Calculated properties

[LDA+U] ferric antimonate in Cmmm, substitutional Cl impurity at the O site (next to 1 Fe and 2 Sb), 1 out of 16 (remark: doubtful): net spin magnetisation per cell = 0.193 μB, maximum spin magnetic moment on a single atom = 4.102 μB
[r2SCAN] Au4In4Sn3Sb in Pm: average volume per atom = 25 Å^3/atom